Computed values

Calculations on Pm-3m LaAlO3 (110) on Fd-3m La2Zr2O7 (110) with r2SCAN+rVV10 yield a work per unit area to separate the interface into two free surfaces of 1.37 J m⁻², a shortest nearest-neighbour distance across the interface of 1.85 Å and an interfacial dipole energy of 0.65 eV.
With r2SCAN+rVV10, we obtain for P6_3/mmc Ti2AlC (0001) on P6_3/mmc GaSe (0001) (remark: this method failed a lab check: work of separation) a work per unit area to separate the interface into two free surfaces of 2.27 J m⁻².